Simulation summary

HSE06 gives interstitial-type Si defect near the boundary of a SiO$_{2}$ layer on Si$_{3}$N$_{4}$ (1.8 Å into the amorphous SiO2 from interface 1, bonded to 1 N + 2 O + 1 Si at charge +2, bonded to 2 O + 2 Si at charge 0) (remark: one site in one model; a metastable level; includes a wider rearrangement of the stack; the defect moves or rebonds away from this site; this method missed its lab check; includes rebonding) an ε$_{vert}$(+1→0) − E$_{VBM}$(a-Si$_{3}$N$_{4}$) of 3.05 eV, an E$_{relax}$ after vertical transition (+1 → 0) of 1.71 eV and a ΔQ (+1/0) of 16.3 amu^½ Å.